Computed values

PBEsol ΔSCF on r²SCAN+rVV10 geometries run on clean NiAl(110), surface Ni atom (bonded to 6 Al and 3 Ni, and to N of the adsorbate; 0.2 Å below the adsorbate-free surface's top heavy atom; one of 2 alike) beside reacted NF3 (split into N (on Al and Ni) and 3 × F (on Al)), θ = 1.08 nm⁻² (remark: its lab check passed, but had no case like this; other products may be lower) finished: Ni 2p3/2 core-level binding energy (CLBE, Fermi-level reference, aligned to one measured peak) = 852.63 eV, XPS chemical shift of Ni 2p3/2 from the substrate component = -0.24 eV